PbCs₂F₆ (space group P3̄m1, #164), P = 3 GPa | DFT-PBEsol | minimum optical phonon frequency ω_min at the Γ point (imaginary modes negative): 71.50 cm⁻¹ | average high-frequency dielectric constant: 2.658 | orientationally averaged refractive index in the long-wavelength limit: 1.630
1T-hafnium disulphide, P = 4 GPa | rVV10 | minimum optical phonon frequency ω_min at the Γ point (imaginary modes negative): 150.5 cm⁻¹
VGa₃O₇ (space group R3m, #160), +2% biaxial strain parallel to (112̄0), zero out-of-plane strain | DFT (r2SCAN) | minimum optical phonon frequency ω_min at the Γ point (imaginary modes negative): 61.74 cm⁻¹ | average high-frequency dielectric constant: 3.905 | orientationally averaged refractive index in the long-wavelength limit: 1.976
ordered YP₀.₂₅Sb₀.₇₅ (space group Cmmm, #65) | PET-OMat-S (machine-learned potential) | minimum optical phonon frequency ω_min at the Γ point (imaginary modes negative): 69.33 cm⁻¹
Al₉IrMo₂ (space group P312, #149) | DFT-PBEsol | minimum optical phonon frequency ω_min at the Γ point (imaginary modes negative): 105.8 cm⁻¹ | ab-plane electron-phonon resistivity at 300 K: 46.92 micro-ohm cm | phonon contribution to the c-axis resistivity at 300 K: 56.47 micro-ohm cm | λ: 0.298 | electron mean free path at 300 K: 6.687 nm
NiCuBa₂O₄ (space group C2/m, #12), -3% biaxial strain parallel to (001), zero out-of-plane strain | SevenNet-l3i5+D3(BJ) (machine-learned potential) | minimum optical phonon frequency ω_min at the Γ point (imaginary modes negative): 77.85 cm⁻¹
RbCl₂F (space group P4/mmm, #123) | PET-MAD-S 1.6 (machine-learned potential) | minimum optical phonon frequency ω_min at the Γ point (imaginary modes negative): 64.74 cm⁻¹
magnesium sulphide (MgS) (space group R3m, #160) | DFT-PBEsol | minimum optical phonon frequency ω_min at the Γ point (imaginary modes negative): 72.74 cm⁻¹
Cs2KRbCa4Sb4 (space group I4mm), -0.5% uniaxial strain along [100] | DFT (r2SCAN) | minimum optical phonon frequency ω_min at the Γ point (imaginary modes negative): 37.54 cm⁻¹ | average high-frequency dielectric constant: 5.500 | orientationally averaged refractive index in the long-wavelength limit: 2.345
InZn₃Ba (space group I4mm, #107) | DFT (r2SCAN) | minimum optical phonon frequency ω_min at the Γ point (imaginary modes negative): 39.33 cm⁻¹
Ni₃RuLu₂ (space group R3̄m, #166), -1.2% equibiaxial strain in (101̄0) | hybrid DFT (HSE06) | minimum optical phonon frequency ω_min at the Γ point (imaginary modes negative): 96.03 cm⁻¹
La₄Ba₂SO₇ (space group R3m, #160), +4.5% equibiaxial strain in (0001) | hybrid DFT (HSE06) | minimum optical phonon frequency ω_min at the Γ point (imaginary modes negative): 52.74 cm⁻¹